{"compound": "SiO2/Si3N4 stack", "system": "N atom (bonded to 2 Si at 1.68 to 1.72 Å and 1 Al at 1.86 Å; bonded to the added Al; 2.9 Å into the amorphous Si3N4 from the interface) at a Si dangling bond (backed by three N) with Al in place of the Si (charge -1; spin moment 1 μB; 2.1 Å into the amorphous Si3N4 from the interface) in a stack", "method": "HSE06 ΔSCF", "remark": "atoms' shifts narrowly missed their lab check; one small model of the interface; the mean of any spin-split line", "N 1s chemical shift relative to the same atom in the absence of the defect [eV]": -1.66}
{"compound": "SiO2 on the polar planes of Al0.25Ga0.75N", "system": "N atom (bonded to 1 Al at 1.90 Å and 3 Ga at 1.95 to 1.97 Å; 3.9 Å from the defect's centre; 5.9 Å into the Al0.25Ga0.75N from the interface at the N face (000-1) of Al0.25Ga0.75N) at interstitial H (charge -1; 4.5 Å into the Al0.25Ga0.75N from the interface at the N face (000-1) of Al0.25Ga0.75N) in a stack", "method": "PBEsol ΔSCF on HSE06 geometries", "remark": "atoms' shifts narrowly missed their lab check; one small model of the interface", "N 1s chemical shift relative to the same atom in the absence of the defect [eV]": -0.28, "initial-state component of the N 1s CLS vs. the same atom in the defect-free cell [eV]": -0.29, "contribution of final-state screening to the nitrogen 1s XPS shift compared with the same atom without the defect [eV]": 0.01}
{"compound": "aminated monoclinic HfO2(001), with 3.8 bridging NH2 and 3.8 bridging OH per nm²", "system": "N atom (bonded to 3 H, and to Hf of the surface; donating an H bond to O) of intact adsorbed NH3, coverage 0.95 per nm²", "method": "HSE06 ΔSCF on r2SCAN+rVV10 geometries", "remark": "not checked against measurements; the surface is metastable, as it has a lower form", "N 1s chemical shift referenced to the nitrogen atom bonded to 3 H in the free NH3 molecule [eV]": -0.45}
{"compound": "h-BN", "space_group": "No. 194", "system": "complex of a carbon dopant on a nitrogen site and boron on the nitrogen site, at the measured lattice, charge +3, atom: N with 4 B at 1.54 to 1.58 Å, 1.5 Å from the defect", "method": "HSE06 ΔSCF on r2SCAN geometries", "remark": "such values missed their lab check", "E_B(N 1s) − E_B(N 1s, perfect crystal) [eV]": 4.56}
{"compound": "Si4O5N2 on (001) silicon", "system": "N atom (bonded to 3 Si at 1.72 to 1.76 Å; 3.4 Å from the defect's centre; 3.9 Å into the amorphous Si4O5N2 from the interface) at an N dangling bond (backed by two Si) with added F (charge 0; 3.7 Å into the amorphous Si4O5N2 from the interface) in a stack", "method": "r2SCAN ΔSCF on HSE06 geometries", "remark": "atoms' shifts narrowly missed their lab check; one small model of the interface", "N 1s chemical shift relative to the same atom in the absence of the defect [eV]": 0.26}
{"compound": "(101) face of alpha-cristobalite SiO2 carrying 4.9 hydroxyls per square nanometre as single silanols", "system": "N atom (in Cl2H2NV; bonded to 2 H and V; donating an H bond to O) of the adsorbed product of the step O-VCl3* + NH3 → O-VCl2(NH2)* + HCl (earlier: VCl4 binds at O-H and loses Cl as HCl), coverage 0.61 per nm²", "method": "HSE06 ΔSCF on r2SCAN+rVV10 geometries", "remark": "not checked against measurements; the product may have lower forms", "N 1s chemical shift referenced to the nitrogen atom bonded to 3 H in the free NH3 molecule [eV]": -1.36}
{"compound": "Si3N4 on the polar planes of GaN", "system": "N atom (bonded to 3 Si at 1.70 to 1.78 Å; 1.8 Å from the defect's centre; 3.7 Å into the amorphous Si3N4 from the interface at the N face (000-1) of GaN) at a Si dangling bond (backed by three N) (charge 0; spin moment 1 μB; 5.1 Å into the amorphous Si3N4 from the interface at the N face (000-1) of GaN) in a stack", "method": "PBEsol ΔSCF on HSE06 geometries", "remark": "atoms' shifts narrowly missed their lab check; one small model of the interface; the mean of any spin-split line; includes this model's interface dipole", "N 1s CLS vs. the mean BE in the defect-free GaN interior [eV]": -0.08}
{"compound": "Si2N2O on (001) silicon", "system": "N atom (bonded to 4 Si at 1.84 to 1.88 Å; 1.8 Å from the defect's centre; 2.9 Å into the amorphous Si2N2O from the interface) at a Si dangling bond (backed by two N and one O) (charge +1; 3.6 Å into the amorphous Si2N2O from the interface) in a stack", "method": "PBEsol ΔSCF on HSE06 geometries", "remark": "atoms' shifts narrowly missed their lab check; one small model of the interface", "N 1s chemical shift from the average binding energy in the bulk-like region of the amorphous Si2N2O in the absence of the defect [eV]": 1.72, "N 1s initial-state shift with respect to the average binding energy in the interior of the amorphous Si2N2O without the defect [eV]": 1.97, "N 1s final-state shift, referenced to the mean peak position in the interior of the pristine amorphous Si2N2O [eV]": -0.25}
{"compound": "epitaxial Al0.25Ga0.75N constrained to the in-plane lattice of its GaN(0001) substrate", "system": "N atom (bonded to 4 Ga at 1.91 to 1.99 Å; 2.3 Å from the defect's centre; 3.6 Å into the GaN from the interface at the N face (000-1) of GaN) at interstitial H (charge -1; 2.3 Å into the GaN from the interface at the N face (000-1) of GaN) in a stack", "method": "PBEsol ΔSCF on HSE06 geometries", "remark": "atoms' shifts narrowly missed their lab check; one small model of the interface; the alloy is an ordered stand-in", "N 1s chemical shift relative to the same atom in the absence of the defect [eV]": -0.55, "initial-state component of the N 1s CLS vs. the same atom in the defect-free cell [eV]": -0.50, "contribution of final-state screening to the nitrogen 1s XPS shift compared with the same atom without the defect [eV]": -0.05}
{"compound": "adsorbate-free Ta(110)", "system": "N atom (in C6H18N3Si; bonded to 2 C and Si, and to Ta of the surface; one of 2 alike) of reacted SiH(NMe2)3 (split into C6H18N3Si (on Ta) and H (on Ta)), coverage 0.81 per nm²", "method": "RPBE ΔSCF on r2SCAN+rVV10 geometries", "remark": "not checked against measurements; other products may be lower", "ΔBE(N 1s) vs. N bonded to 2 C and Si in SiH(NMe2)3(g) (adsorbate-free surface work function added) [eV]": 0.06}
{"compound": "clean AlN(10-10) surface", "system": "N atom (in C10H24N3W; bonded to C and W, and to Al of the surface) of reacted W(NtBu)2(NMe2)2 (split into C10H24N3W (on Al and N) and C2H6N (on Al)), coverage 0.59 per nm²", "method": "HSE06 ΔSCF on r2SCAN+rVV10 geometries", "remark": "not checked against measurements; other products may be lower", "core-level N 1s binding-energy shift (relative to N bonded to C and W in gaseous W(NtBu)2(NMe2)2) [eV]": 0.48}
{"compound": "beta-Si3N4", "space_group": "P63/m", "system": "Mg on Si's site next to Si on N's site, charge +1, on the N site with 3 Si at 1.73 Å, atom: N with 3 Si at 1.75 to 1.88 Å and 1 Mg at 2.20 Å, 1.9 Å from the defect", "method": "PBEsol ΔSCF on r2SCAN geometries", "remark": "such values missed their lab check", "N 1s binding energy shift with respect to the corresponding site in the pristine bulk [eV]": 0.31, "ΔE_B(N 1s) relative to the perfect-crystal N site average [eV]": 0.41}